Calculated properties

- carbon disulfide (Pbcn, orthorhombic), pressure: 2 GPa: rVV10 enthalpy relative to the P42/mnm phase -11.93 meV per atom